{"formula": "macedonite (lead titanium oxide)", "case": "vanadium substitutional on Ti", "xc": "DFT-r2SCAN", "Q_Bader(V), q = +1 [e]": 2.32, "Q_Bader(V), q = 0 [e]": 2.14}
{"formula": "3R-molybdenum(IV) sulfide", "sg": "R3m", "case": "vanadium substitutional on Mo", "xc": "r2SCAN+rVV10", "Q_Bader(V), q = -1 [e]": 1.46}